Ca2LaNbO6 (space group R3), interstitial H | hybrid DFT (HSE06) | transition level (1+/1−) above Ev 3.97 eV | transition level (1+/1−) below Ec 1.35 eV